At the DFT (r2SCAN) level, brittle cleavage along a (111) sheet of Mo solutes occupying Co lattice sites in CoSi2 (space group Fm-3m, #225) (fluorite prototype, 2.05 Mo/nm² or 1 per 4 primitive cells in the plane, uncharged cell, cleavage between planes with d = 1.53 Å, Si outermost on both fracture surfaces) (remark: not checked against measurements) shows a change in relaxed work of separation per Mo atom (bulk-to-surface segregation energy, negative if embrittling) of -0.93 eV, a change in relaxed work of separation ΔW_sep/W_sep,0 relative to the pure crystal of -9.1 % and an energy per unit cross-sectional area to cleave into two relaxed surfaces of 3.05 J/m².